At the ωB97X-D3(BJ) level, the gas-phase protolysis MnCp2 + CH3OH → Mn(CH3O)Cp + CpH shows a newly formed Mn–O bond distance in product 1 of 1.83 Å, a Mayer's bond order for the new manganese-oxygen bond in the first-listed product of 0.83, a net atomic charge of Mn in the first product by Hirshfeld partitioning of 0.46 e, a H-C distance (new bond, second product) of 1.11 Å and a Mayer bond order (MBO) of the newly formed H–C bond in the second product of 0.92.